Compound	System	Functional	Remark	Result
GaSb (space group F-43m) doped with Zn to 1.1×10²¹ cm⁻³ (6.25% substitution of Ga)	non-SOC calculation, ordered array of charge-neutral dopants, undoped r2SCAN+rVV10 cell parameters	TASK on r²SCAN geometries	not checked against measurements	Fermi level penetration into the valence band (rigid bands of the pure host, same hole density) 0.415 eV; density of states at the Fermi energy for a rigid-band model of the pristine host with equal hole density 4.5e+21 per eV per cm³
BP (space group F-43m) doped with Ge to 2.7×10²¹ cm⁻³ (6.25% substitution of P)	periodic neutral impurities, r2SCAN lattice of the undoped host, spin-orbit coupling neglected	HSE06 on r²SCAN geometries	not checked against measurements	valence band maximum relative to the Fermi level in the undoped crystal with the same hole density and a uniform neutralising background 0.577 eV
indium-doped Si3Ge (P-4m2) containing 3.8×10²⁰ cm⁻³ of substitutional In_Ge (3.12% of that sublattice)	neutral dopants arranged periodically in an ordered alloy, fixed undoped r2SCAN cell, without spin-orbit interaction	HSE06 on r²SCAN geometries	not checked against measurements	EV − EF 0.178 eV; Fermi level position below the conduction band minimum 0.953 eV